First-principles data

Si3H12GaN [R3m] was studied in r2SCAN+D3(BJ) (remark: doubtful), where its reciprocal of the direction-averaged inverse hole effective mass equals 2.526 m_e.
rhombohedral BaCu$_2$Al [R$\bar{3}$m] (+0.75% [0001] uniaxial strain) was studied in DFT-PBEsol, where its density of states N(E) averaged over approximately E$_F$ ± 0.2 eV equals 0.521 states/eV per atom, its mean Fermi speed equals 5.619 10⁵ m/s, its energy difference ΔE with respect to the unstrained lattice equals 0.232 meV atom⁻¹ and its uniaxial stress (+ tensile, − compressive) equals 0.542 GPa.
monoclinic Ta$_6$C$_5$ [C2/m] was studied in DFT (LDA), where its density of states N(E) averaged over approximately E$_F$ ± 0.4 eV equals 0.312 states/eV per atom.
Within CAM-B3LYP, theta-Al2O3 [C2/m] (-1% biaxial strain in the (001) plane) is found to have a calculated energy band gap of 10.14 eV. When unstrained Al2O3 (θ, C2/m) is measured, the band gap is 7.4 eV.